First-principles data

- wurtzite GaAs: PBE0-1/3 calculated direct band gap 2.538 eV; vs lab value: GaAs (zincblende, F-43m): band gap = 1.43 eV
- CuGa3Sb2Se2 (P-4m2): HSE06 calculated direct band gap 0.337 eV, hole effective mass (harmonic mean over directions) 0.104 m_0, Voigt–Reuss–Hill shear modulus 31.65 GPa, Young's modulus (Voigt–Reuss–Hill average) 80.23 GPa, elastic stiffness c11 110.5 GPa, elastic stiffness c12 22.27 GPa